Simulation summary

According to r²SCAN, a Ni atom occupying an Al lattice site (4-fold site) in Al3 Pt4 Si1 Sr2 (space group C222) (1 in 9) has a density of states within about 0.4 eV of the Fermi level of 0.456 states/eV per atom. According to MS0, Y substituting for Gd in Mg3Gd (space group Fm-3m) (1 in 8) (remark: not the ground state; doubtful) has a density of states within about 0.4 eV of the Fermi level of 0.438 states/eV per atom, a spin polarisation near the Fermi level of 4.02 %, a net spin moment of the cell of 37.18 μB and a largest spin moment on one atom of 7.219 μB. At the r²SCAN level, MoCuAl4 (space group I4/mmm) shows a density of states within about 0.4 eV of the Fermi level of 0.163 states/eV per atom. At the r2SCAN+rVV10 level, neutral interstitial O in Al8 Ir2 Mo1 (space group Immm) (44-atom cell) shows a density of states within about 0.4 eV of the Fermi level of 0.229 states/eV per atom.